1. monoclinic Sb3 Sc1 Se1 Te5 (space group Cm, no. 8): PBE+D3(BJ) ΔH$_f$ -0.38 eV per atom
2. rhombohedral ordered Si$_{0.25}$Ge$_{0.75}$ (space group R3m, no. 160): PET-MAD-S 1.6 (machine-learned potential) ΔH$_f$ 0.01 eV per atom
3. trigonal As1 H18 Na3 P2 (space group P$\bar{3}$m1, no. 164): WC (remark: doubtful: it includes the strain energy of another functional's geometry) ΔH$_f$ 0.08 eV per atom
4. trigonal ordered W$_{0.5}$Mo$_{0.5}$Se$_{0.5}$S$_{1.5}$ (space group P3m1, no. 156): r²SCAN+rVV10 ΔH$_f$ -0.92 eV per atom